DFT results

When CaNi35Zn22Ge6 (#65) is calculated with r2SCAN, the shear modulus μ is 54 GPa and the Young's modulus is 145 GPa.
We ran r2SCAN+U on MoO(AsO4) (#85) and found that its shear modulus μ is 41 GPa and its Young's modulus is 97 GPa.
When Na3TmSi2O7 (#173) is calculated with r2SCAN, the shear modulus μ is 48 GPa and the Young's modulus is 120 GPa.
We ran r2SCAN on RbIr4GaAl2Si (#129) and found that its shear modulus μ is 23 GPa and its Young's modulus is 56 GPa.
When Ni7Pd5 (#12) is calculated with r2SCAN, the shear modulus μ is 66 GPa and the Young's modulus is 177 GPa.
We ran r2SCAN on breithauptite (NiSb) (P63/mmc) and found that its shear modulus μ is 59 GPa and its Young's modulus is 153 GPa.
We ran r2SCAN on Ni2ZnGe (#225) and found that its shear modulus μ is 43 GPa and its Young's modulus is 119 GPa.
When Y11Al2Ge8 (I4/mmm) is calculated with r2SCAN, the shear modulus μ is 45 GPa and the Young's modulus is 112 GPa.
We ran r2SCAN on CaMo4Ru45Os6 (#187) and found that its shear modulus μ is 183 GPa and its Young's modulus is 462 GPa.
We ran r2SCAN on Li5BeVSiO8 (P-42m) and found that its shear modulus μ is 56 GPa and its Young's modulus is 141 GPa.
When Sr2ThIr8PbGe6Si2 (#99) is calculated with r2SCAN, the shear modulus μ is 75 GPa and the Young's modulus is 186 GPa.
When InAsS4 (I-4) is calculated with r2SCAN+rVV10, the shear modulus μ is 12 GPa and the Young's modulus is 31 GPa.